DFT results

Task: estimate the DFT (r2SCAN) result for Al3NiY2 in No. 194.
Answer: unscreened plasma energy of free electrons 3.47 eV, least unscreened plasma energy over polarisations 3.19 eV, lowest plasmon 14.96 eV, sunlight absorbed by an opaque piece 44 %, daylight through a 10 nm film 23 % and width of hyperbolic range 0.00 eV

Q: What does DFT (r2SCAN) give for KTiS2 in R-3m?
A: The net magnetic moment is 0.0 μB/atom.

Q: What does r2SCAN+U give for Sr6AlMo3O14 in C2?
A: The shear modulus is 75.4 GPa, the Young's modulus is 193 GPa, the Poisson ratio is 0.28, the density is 5.57 g/cm³, the hydrostatic bulk modulus is 147 GPa and the universal anisotropy index is 0.15.

Q: What does DFT (r2SCAN) give for In2YbS4 in No. 66?
A: The electrons per atom (filled shells, Yb 5d) is 1.4, the electrons per atom (filled shells, Yb 4f) is 13.9, the band centre from the valence band top (filled shells, Yb 4f) is -0.05 eV, the electrons per atom (filled shells, In 5s) is 0.9, the band centre from the valence band top (filled shells, In 5s) is -7.78 eV and the electrons per atom (filled shells, In 5p) is 1.5.

Task: estimate the DFT (r2SCAN) result for Sc5P2 in No. 2.
Answer: bulk modulus 75 GPa

Task: estimate the DFT (r2SCAN) result for Sn3Pt4MnBa2 in No. 115.
Answer: volume 24 Å³/atom

Task: estimate the r2SCAN+rVV10 result for NpCuCl6 in No. 12.
Answer: electron mass within layers 17 m_e, electron density of states mass 12 m_e, effective density of conduction states at 300 K 1.1e+21 per cm³, distance to the next conduction band of its spin 0.76 eV, distance to the conduction bottom of the other spin 1.46 eV and hole mass 9.7 m_e

Task: estimate the DFT (r2SCAN) result for Hf4ScC3N2 in No. 166.
Answer: width of hyperbolic range 0.00 eV and mean interband ε2 from 800 to 2500 nm 11

Q: What does hybrid DFT (HSE06) give for ZrHgSe2 in No. 166?
A: The computed least direct gap is 0.57 eV, the computed band gap with spin-orbit coupling is 0.56 eV and the computed least direct gap with spin-orbit coupling is 0.56 eV.

Task: estimate the DFT (r2SCAN) result for GaNi12As3 in No. 123.
Answer: interband ε2 (0.5 eV) 37, interband ε2 (0.75 eV) 32, interband ε2 (1 eV) 39, interband ε2 (1.25 eV) 65, interband ε2 (1.5 eV) 62 and interband ε2 (2 eV) 24

Q: What does r2SCAN+rVV10 give for Bi5Sc6Te in No. 12?
A: The computed band gap is 0.0 eV.

Task: estimate the DFT (r2SCAN) result for In4RhLa in No. 63.
Answer: mean Bader basin volume (La) 24.1 Å³, mean Bader basin volume (Rh) 22.0 Å³ and mean Bader basin volume (In) 24.1 Å³